{"compound": "bare TiC(100)", "system": "etch step CCl4(g) → CCl3 (on 2 Ti) + Cl (on 1 Ti), where the CCl3 is held only through its Cl, with no bond from its C to the surface (CCl4 breaking its C-Cl bond), 1.21 nm² cell", "method": "transition-state theory on r2SCAN+rVV10", "remark": "not checked against measurements", "log10 of the pseudo-first-order rate constant in s⁻¹ per free site, from the gas at 1 Torr and 600 °C": 4.1, "log10 of the unimolecular rate constant in s⁻¹ at 25 °C, adsorbed state to transition state": 7.0, "log10 of the unimolecular rate constant in s⁻¹ at 250 °C, adsorbed state to transition state": 9.7, "log10 of the unimolecular rate constant in s⁻¹ at 600 °C, adsorbed state to transition state": 11.2}
{"compound": "wurtzite Zn0.67Mg0.33O with lanthanum substituted on 4.17% of cation sites and a compensating cation-vacancy concentration of 2.08% of cation sites", "system": "stress-free, one quasi-random Zn29Mg16La2O48 cell, single domain", "method": "r2SCAN", "remark": "not checked against measurements", "stiffness matrix element C11 [GPa]": 176, "stiffness matrix element C12 [GPa]": 101, "stiffness matrix element C13 [GPa]": 91, "stiffness matrix element C33 [GPa]": 167, "stiffness matrix element C44 [GPa]": 40}
{"compound": "amorphous indium gallium zinc oxide with an atomic ratio of In:Ga:Zn = 3:2:1", "system": "Ga atom (bonded to 4 O at 1.88 to 1.90 Å), defect-free, quenched sample 5", "method": "r2SCAN with semicore states", "remark": "such values missed their lab check; a learned potential made the glass", "C_Q(⁷¹Ga) [MHz]": 13.8}
{"compound": "Mo", "space_group": "Im-3m, #229", "system": "atomic Si adsorbate on the (110)-oriented surface, unreconstructed, with the step along [1-11], on the vicinal (5 4 -1) surface with terraces 11.5 Å wide, one Si per 8.1 Å of step", "method": "r2SCAN+rVV10 on rescaled PBEsol geometries", "remark": "this method missed its lab check", "E_terrace − E_step (total energies at the most stable site of each kind, positive if the step is preferred) [eV]": 0.79, "change in step formation energy per unit length when Si moves from a terrace site to a step site [meV/Å]": -97, "log10 of the step-to-terrace site occupancy ratio (most stable site of each, dilute Boltzmann estimate at 25 °C)": 13.4, "log10 of the step-to-terrace site occupancy ratio (most stable site of each, dilute Boltzmann estimate at 200 °C)": 8.4, "log10 of the step-to-terrace site occupancy ratio (most stable site of each, dilute Boltzmann estimate at 400 °C)": 5.9}